Within transition-state theory on r2SCAN+rVV10, the reaction O-Hf(NEtMe)3* + H2 → O-HfH(NEtMe)2* + HNEtMe (co-reactant's ligand exchange; following O-H* + Hf(NEtMe)4 → O-Hf(NEtMe)3* + HNEtMe; the grafted Hf is bonded to one O and one OH of the surface) on α-cristobalite SiO2(101) with single silanols (one OH per surface Si) at 4.9 per nm² (1.63 nm² supercell) (remark: this method missed its lab check on barriers; a lower path may exist; the products lie above the transition state) is found to have a log rate (base 10, s⁻¹ per free site) with the gas at 1 Torr as the initial state, at 100 °C of -10.0, a log rate (base 10, s⁻¹ per free site) with the gas at 1 Torr as the initial state, at 200 °C of -7.1, a log rate (base 10, s⁻¹ per free site) with the gas at 1 Torr as the initial state, at 300 °C of -5.3 and a log rate (base 10, s⁻¹ per free site) with the gas at 1 Torr as the initial state, at 400 °C of -4.0.